{"formula": "SrPbBiTaO6", "sg": "Amm2", "case": "m/n superlattice, m = 2, n = 2", "xc": "GGA-PBEsol", "average distance between Sr and its 3 nearest neighbours [angstrom]": 2.469}